Computed values

formula; symmetry; case; functional; remark; result; experimental value
SnTiSe2Te2; #156; -; HSE06+D3(BJ); without LO-TO splitting; highest zone-center phonon frequency 295 cm-1; -
Rb2InSbTe4; #10; -; r2SCAN meta-GGA; -; "density 5.166 g/cm³; mean distance to the nearest neighbour 3.200 Å; lattice constant a 7.711 Å; lattice constant b 4.466 Å; lattice constant c 8.951 Å; β of the conventional cell 106.8 °"; -
Ti3Ir2ZnGa2Al; #38; -; r2SCAN meta-GGA; -; theoretical band gap 0.00 eV; -
PtAgCu2; #225; -; r2SCAN meta-GGA; -; "density of states within about 0.2 eV of the Fermi level 0.278 states/eV per atom; mean Fermi velocity 8.563 10⁵ m/s"; -
GePb5C2; R3m; -; HSE12s; -; density of states within about 0.2 eV of the Fermi level 0.249 states/eV per atom; -
Sc4HfNbCo6; I4/mmm; -; DFT (PBEsol); -; "density of states within about 0.4 eV of the Fermi level 0.752 states/eV per atom; spin polarisation near the Fermi level 11.62 %; largest spin moment on one atom 0.599 μB"; -
Cr3Co4Ge2; #164; -; PBEsol+SOC; -; theoretical band gap 0.00 eV; -
YSn3As4; #221; -; PET-OMAD-S (machine-learned potential); -; "shear modulus (Hill average) 27.03 GPa; Young's modulus (Hill average) 71.99 GPa; highest zone-centre vibration of the computed cell 197.9 cm⁻¹; energy of mixing from SnAs and YAs in the Fm-3m structure 74.78 meV/atom; Poisson's ratio (Hill average) 0.332; longitudinal speed of sound in a polycrystal 4.060 km/s"; -
Ca3SiO; #74; biaxially strained by +2% in the (001) plane; optPBE-vdW; -; "energy relative to the unstrained cell 6.557 meV/atom; mean in-plane stress, positive in tension 2.512 GPa"; -
Pb2Mg2SeSTe2; Pm; -; PET-MAD-S 1.6 (machine-learned potential); -; "shear modulus (Hill average) 20.62 GPa; Young's modulus (Hill average) 53.19 GPa; Poisson's ratio (Hill average) 0.289; longitudinal speed of sound in a polycrystal 3.316 km/s; transverse speed of sound in a polycrystal 1.805 km/s; elastic Debye temperature 199.3 K"; -
1T-VSe2; #164; uniaxial [0001] strain of +2%; DFT-LDA; doubtful; lowest optical phonon at the zone centre (negative if imaginary) 152.1 cm⁻¹; -
Ba2V3O9; #4; biaxially strained by -0.5% in the (001) plane; DFT (PBEsol); -; net magnetic moment 0.07 μB/atom; -
NaTlCdTe2; #12; -; r2SCAN meta-GGA; -; bulk modulus 21 GPa; -
HfPtCuIn; F-43m; -; DFT (PBEsol); without LO-TO splitting; highest zone-center phonon frequency 155 cm-1; -
Be2Zn2TeSe3; Pm; +1% biaxial strain in the (100) plane; HSE06 hybrid DFT; -; volume 21.6 Å³/atom; -
V2Pt; #69; -; r2SCAN meta-GGA; -; volume 14.0 Å³/atom; -
InGeTe2; #166; -; r2SCAN meta-GGA; -; volume 28.3 Å³/atom; -
LaAuTe; #129; -; DFT (PBEsol); -; volume 27.8 Å³/atom; -
ZnSiO3; #167; -; DFT-LDA; -; formation energy -2.41 eV/atom; ZnSiO3 (phase not stated): formation enthalpy = -1262 kJ/mol, or -2.616 eV/atom
TaPdTe3S; #8; using the PtPdTe3S cell parameters; DFT-LDA; -; theoretical band gap 0.00 eV; -
Ti2S2SeTe; P3m1; -; vdW-DF3-opt2; -; formation energy -1.21 eV/atom; -
BeInAlSeS3; #1; -; r²SCAN+rVV10; -; mean electron effective mass 0.27 m_e; -
In2AlP2As; #164; -; MS0; -; theoretical band gap 0.00 eV; -
Ni2Al; #36; under 10 GPa pressure; DFT-LDA; -; density of states within about 0.2 eV of the Fermi level 0.680 states/eV per atom; -
MgPbSnS3; P3m1; -; EV93; doubtful; "mean electronic relative permittivity 10.44; long-wavelength refractive index (mean over directions) 3.230"; -
KNaNb2O6; #160; -; r2SCAN meta-GGA; -; static dielectric constant 52.0; K0.5Na0.5NbO3 (alloy, Amm2): static permittivity = 400 (ceramic, hot isostatically pressed, 99.78% dense)
Al5N2P2As; R3m; -3% uniaxial strain along [1-100]; PET-OMat-S (machine-learned potential); without LO-TO splitting; highest zone-center phonon frequency 690 cm-1; -
Cs2MgI4; #139; -; r2SCAN meta-GGA; -; highest zone-centre vibration of the computed cell 174.7 cm⁻¹; -
Ba2HfS2Se2; I4/mmm; +1.2% biaxial strain in the (001) plane; HSE06 hybrid DFT; without LO-TO splitting; highest zone-center phonon frequency 319 cm-1; -
ordered CdS0.25Te0.75; #121; -; r2SCAN meta-GGA; -; formation energy -0.61 eV/atom; -
PtZn2Ga; #194; -; r2SCAN meta-GGA; -; phonon-limited resistivity at 300 K 12.6 μΩ cm; -
Nb2As; I4/mmm; -; MS2; doubtful: it includes the strain energy of another functional's geometry; formation energy -0.51 eV/atom; -